Simulation summary

## bare Ir(111) surface, band of the symmetric Ir-O stretch of O bonded to three Ir (one mode per cell) at the reacting site after the step MoO2Cl2 → MoOCl2* + O*, 1.0 nm² per periodic cell
r2SCAN+rVV10 results
remark: not checked against measurements; the product may have lower forms
infrared intensity per cell for polarization perpendicular to the surface: 1.9 km/mol

## α-cristobalite SiO2(101) slab bearing 4.9 single silanols (≡Si-OH) per square nanometer of surface, band of the antisymmetric Si-O stretch of O bonded to two Si (one mode per cell) at the reacting site before the step O-SiMe3* + SiH2Cl2 → O-SiH2Cl* + SiMe3Cl (earlier: SiMe3(NMe2) binds at O-H and loses NMe2 as HNMe2), 1.6 nm² per periodic cell
r2SCAN+rVV10 results
remark: not checked against measurements
infrared intensity per cell for polarization perpendicular to the surface: 310 km/mol

## (2×1)-reconstructed Si(100) surface with each dimer atom capped by a single H, band of the antisymmetric stretch of H bonded to two B (the higher in wavenumber of 2 such; one mode per cell) at the reacting site after the step Si-H* + B2H6 → Si-B2H5* + H2, 1.2 nm² per periodic cell
DFT (PBEsol) results
remark: not checked against measurements; the product may have lower forms
infrared intensity per cell for polarization perpendicular to the surface: 0.1 km/mol

## adsorbate-free Ge(001)-(2x1), band of the Si-H stretch of SiH bonded to two Cl and Ge (one mode per cell) at the reacting site after the step SiH2Cl2(g) → SiHCl2* + H* (at the two atoms of one dimer (bare Ge and bare Ge)), 2.6 nm² per periodic cell
DFT (PBEsol) results
remark: not checked against measurements; the product may have lower forms; rough, from few k-points
in-plane infrared intensity I_x + I_y per cell: 160 km/mol

## hydroxylated α-Al2O3(0001) with a bridging OH density of 15.3 nm⁻², band of the C-C stretch of CH bonded to two C (mixed with the bend of CH bonded to two C; the highest in wavenumber of 3 such; 2 modes per cell) at the reacting site after the step O-H* + SiPh(OMe)3 → O-SiPh(OMe)2* + MeOH, 1.4 nm² per periodic cell
r2SCAN+rVV10 results
remark: not checked against measurements; the product may have lower forms
infrared intensity per cell for polarization perpendicular to the surface: 0.2 km/mol

## β-Si3N4(10-10) with 4.5 NH2/nm² and 4.5 NH/nm², band of the symmetric N-C stretch of CH3 bonded to N (3 modes per cell) at the reacting site after the step N-H* + Hf(NMe2)4 → N-Hf(NMe2)3* + HNMe2, 1.3 nm² per periodic cell
DFT (PBEsol) results
remark: not checked against measurements; the product may have lower forms; rough, from few k-points
in-plane infrared intensity I_x + I_y per cell: 590 km/mol

## bare Cu(111) surface, band of the antisymmetric Ru-C stretch of CH bonded to two C and Ru (2 modes per cell) at the reacting site after the step RuCp2 → Ru(C5H5)* + C5H5*, 0.9 nm² per periodic cell
r2SCAN+rVV10 results
remark: not checked against measurements; the product may have lower forms
infrared intensity per cell for polarization perpendicular to the surface: 0.0 km/mol

## Ru(0001) with 0.25 ML of O in hcp hollows, (2×2), band of the bend of CH bonded to two C and two Ru (one mode per cell) at the reacting site after the step RuCp2 → C10H9Ru* + H* (RuCp2 dissociates at a C-H bond of a ring), 1.0 nm² per periodic cell
rev-vdW-DF2 results
remark: not checked against measurements; the product may have lower forms
infrared intensity per cell for polarization perpendicular to the surface: 7.4 km/mol

## hydroxylated m-HfO2(-111) with 2.3 terminal and 2.3 bridging OH groups per nm², band of the antisymmetric Hf-O stretch of O bonded to three Hf and Ru (one mode per cell) at the reacting site after the step O-H* + Ru(EtCp)(dmpd) → O-Ru(EtCp)* + Hdmpd (dmpd = 2,4-dimethylpentadienyl), 1.3 nm² per periodic cell
DFT (PBEsol) results
remark: not checked against measurements; the product may have lower forms; less sure, as it couples to atoms that were held
infrared intensity per cell for polarization perpendicular to the surface: 1.0 km/mol

## a-InGaZnO4 (6.9 OH/nm²), band of the antisymmetric Ga-O stretch of OH bonded to Ga and W (mixed with the skeletal bend at W bonded to four F and three O; symmetric W-O stretch of OH bonded to Ga and W; one mode per cell) at the reacting site after the step O-WF5* + H2O → O-WF4(OH)* + HF (earlier: WF6 binds at O-H and loses F as HF), 1.2 nm² per periodic cell
DFT (PBEsol) results
remark: not checked against measurements; one small patch, and a learned potential made the glass; the product may have lower forms; rough, from few k-points
in-plane infrared intensity I_x + I_y per cell: 58 km/mol

## 4H-SiC(0001), with one OH on each top Si atom, band of the Si-O stretch of OH bonded to Si (the lower in wavenumber of 2 such; 6 modes per cell) at the reacting site before the step O-H* + Hf(NMe2)4 → O-Hf(NMe2)3* + HNMe2, 1.0 nm² cell
DFT (PBEsol) results
remark: not checked against measurements; an idealized termination
infrared intensity per cell for polarization perpendicular to the surface: 2.3 km/mol

## bare Mo(110), band of the bend of SiH bonded to four Mo (the higher in wavenumber of 2 such; one mode per cell) at the reacting site before the step SiH2* → SiH* + H* (earlier: SiH4 dissociates at its bond to H, then the fragment gives H to the face), 1.1 nm² cell
DFT (PBEsol) results
remark: not checked against measurements
infrared intensity per cell for polarization perpendicular to the surface: 2.5 km/mol